clean Si0.25Ge0.75(001)-2×1, band of the bend of SiH bonded to two Cl and Si (the higher in wavenumber of 2 such; one mode per cell) at the reacting site after the step SiH2Cl2(g) → SiHCl2* + H* (at the two atoms of one dimer (bare Si and bare Si)), slab model with a cell area of 2.5 nm² by r2SCAN+rVV10 (remark: the product may have lower forms) → harmonic wavenumber 779 cm-1
monoclinic (P21/c) Hf0.5Zr0.5O2 with Al on 9.38% of the cation sites and P on 9.38% of the cation sites, stress-free, one quasi-random Hf13Zr13Al3P3O64 cell by DFT (LDA) (remark: not checked against measurements) → mean optical permittivity 4.79